{"formula": "(11-20)-oriented GaAl3As3Bi surface", "sg": "No. 160", "case": "4.1 Å thin film", "xc": "PBEsol", "EA [eV]": 3.71}